Computed values

We ran MACE-MPA-0 (machine-learned potential) on tetragonal RuPdGe$_{2}$ [P4/mmm] and found that its elastic constant C44 is 6.10 GPa, its Poisson's ratio (Hill average) is 0.449, its longitudinal speed of sound in a polycrystal is 4.205 km/s, its transverse speed of sound in a polycrystal is 1.277 km/s and its elastic Debye temperature is 176.4 K.
We ran PBEsol on LaCoBN [P4/nmm] and found that its elastic constant C44 is 70.18 GPa, its Poisson's ratio (Hill average) is 0.307, its longitudinal speed of sound in a polycrystal is 6.183 km/s, its transverse speed of sound in a polycrystal is 3.263 km/s and its elastic Debye temperature is 468.5 K.